Compound, Space group, Case, Theory, Remark, Result
Ca2LaYIr2Zn2, C2, -, optB88-vdW, doubtful: it includes the strain energy of another functional's geometry, heat of formation -0.5 eV/atom
(110)-oriented Hf2ScCaN4 surface, Imma, thickness t = 11.4 Å, MS0, -, DOS near EF (about ±0.2 eV) 0.118 states/eV per atom
NiMgN, P4/mmm, -, DFT-PBEsol, -, elastic modulus C12 67.31 GPa; elastic modulus C13 74.64 GPa; elastic modulus C33 596.4 GPa; elastic modulus C44 48.95 GPa; highest spin moment of any atom 0.267 μB; VRH Poisson's ratio 0.276
(10-10)-oriented Ti3Zr3SiAs2 surface, P-62m, thickness t = 12.0 Å, TASK, -, E_vac − EF 3.2 eV
CoAgAl2, Fm-3m, "(110) surface, 6.4 Å film", DFT-r2SCAN, -, surface energy per unit area 1.2 J/m2
ZnNi4U, F-43m, -, MS-PBEl, -, DOS near EF (about ±0.4 eV) 1.409 states/eV per atom
(10-10)-oriented InPdTi surface, P6_3/mmc, thickness t = 12.0 Å, r²SCAN+D3(BJ), -, calculated band gap 0.0 eV
(100)-oriented ZrCaP surface, P4/nmm, thickness t = 6.2 Å, DFT-r2SCAN, -, average nearest-neighbor distance ⟨dNN⟩ 2.812 angstrom; slab thickness d between the centres of the outermost atoms 4.352 angstrom; minimum interatomic distance 2.660 angstrom
Cd3Mg3Se4Te2, P3m1, "neutral point defect Mg(Se) (site 2 of 4), supercell of 48 atoms", DFT-PBEsol, doubtful, M_tot per cell 0.222 μB; highest spin moment of any atom 0.017 μB
SrCa3Rh, R-3m, "Zr substituting for Ca, 1 in 21", DFT-r2SCAN, -, lattice parameter a 7.944 angstrom; lattice parameter c 9.740 angstrom; average bond length at the dopant site (2 nearest neighbors) 2.498 angstrom; change in average atomic volume -1.264 %
(10-10)-oriented CuCoRu surface, P-3m1, thickness t = 8.9 Å, HSE12, doubtful, E_vac − EF 4.3 eV
Sc4C2SbP, P-6m2, "neutral point defect Sb(i), supercell of 32 atoms", DFT-HSE06, -, DOS near EF (about ±0.4 eV) 0.159 states/eV per atom
Hg2Cd2S3Te, Pm, -, DFT (LDA), -, calculated ε(lowest unoccupied) − ε(highest occupied) 0.000 eV
L12 Rh3Ti, -, "point defect Cu(Rh), x_Cu = 4.17%", DFT-HSE06, -, DOS near EF (about ±0.4 eV) 0.545 states/eV per atom
Ti2NiFeO6, R3, -, BEEF-vdW, doubtful: the cell isn't fully relaxed, calculated band gap 0.0 eV
SnInSr2, P2_1/m, "point defect Hf(Sr) (next to 4 In and 3 Sn), substituted fraction x = 1/16", r²SCAN+D3(BJ)-ATM, -, DOS near EF (about ±0.4 eV) 0.430 states/eV per atom